DFT results

1. a shorted capacitor of tetragonal (P4mm) PbTiO3 (001) between RuO2-ended SrRuO3(001) electrodes, 25 cation planes thick, ending in PbO, cubic perovskite SrRuO3 strained to fit the film, abrupt single-domain model: r2SCAN+rVV10 (remark: not checked against measurements) relative change in out-of-plane lattice spacing from bulk to film center at the same in-plane lattice -1.8 %, bulk ⟨Δz⟩ (mean out-of-plane polar cation–anion offset) 0.41 Å
2. otherwise clean Si(001)-(2×1) surface, reaction SiH2Cl* → SiHCl* + H* (decomposition of an adsorbed fragment; the group's H moves to a surface Si atom that is three or more bonds from its site, and its Si atom bonds to a surface Si atom that is two bonds from its site) at the two atoms of one dimer (Si-SiH2Cl and Ge-Cl), 2.36 nm² slab cell: transition-state theory on r2SCAN+rVV10 (remark: this method missed its lab check on barriers; a bare dimer is flat rather than buckled in some state; a spin crossing wasn't calculated; its electronic state is in doubt) log10 of the rate constant in s⁻¹ at 400 °C 6.7, log10 of the rate constant in s⁻¹ at 600 °C 8.1, log10 of the rate constant in s⁻¹ at 800 °C 9.0, log10 of the rate constant in s⁻¹ at 1000 °C 9.7
3. Ru(0001) bearing 6.0 terrace Cl per nm², etch step *RuO + *Cl → RuOCl(g) (the Ru is an adatom, and takes Cl from the terrace), lateral cell area of 1.01 nm²: rev-vdW-DF2//r2SCAN+rVV10 (remark: not checked against measurements; other bonds change too; the product is barely a minimum) reverse barrier from the adsorbed products 0.01 eV
4. gaseous CF3CH2CF3, name: 1,1,1,3,3,3-hexafluoropropane: ωB97M-V//ωB97X-D3(BJ) adiabatic ionization potential 12.61 eV